Computed values

compound  system  method  remark  average length of the stretching bonds [Å]
α-cristobalite SiO2(101) with 4.9 single silanols per nm²  band of the symmetric C-H stretch of CH3 bonded to Si (2 modes per cell) at the reacting site after the step O-H* + SiMe2(NMe2)2 → O-SiMe2(NMe2)* + HNMe2, 1.6 nm² cell  rev-vdW-DF2  the product may have lower forms  1.103
(2×1) reconstruction of clean Si(001)  band of the Ge-H stretch of GeH bonded to three Si (one mode per cell) at the reacting site after the step PH3(g) → PH2* + H* (at the two atoms of one dimer (bare Si and bare Ge)), cell area 2.4 nm²  DFT (PBEsol)  the product may have lower forms  1.546